When a Zn atom (bonded to 4 O; to 5 O without the defect; 3.49 Å from the defect) at interstitial H (charge -1; as a hydroxyl; nearest metals Ga at 2.4 Å, In at 2.6 Å, In at 2.6 Å, Zn at 3.0 Å and Ga at 3.2 Å) in InGaZnO4 (amorphous, quench rate = 270 K/ps) is calculated with r2SCAN meta-GGA (remark: such values missed their lab check; a learned potential made the glass; it may ionize in a larger cell; metals trap two of the electrons, and in HSE06 such forms are almost never as stable as charge +1; includes a lasting rearrangement of the glass), the ⁶⁷Zn quadrupole coupling constant (C_Q) is 35.0 MHz and the asymmetry η_Q of the quadrupole coupling tensor is 0.36.